First-principles data

## Ag2 Fr1 Rb1 Te2 in P-3m1, #164, shear strain of +1.12% between the [11-20] and [1-100] directions
r2SCAN meta-GGA results
softest optical mode frequency at q = 0 (negative if unstable): 34.96 cm-1

## Br2 I1 La1 in Cmc21, #36, under uniaxial strain of -1% in the [100] direction
HSE06+D3(BJ) results
softest optical mode frequency at q = 0 (negative if unstable): 50.95 cm-1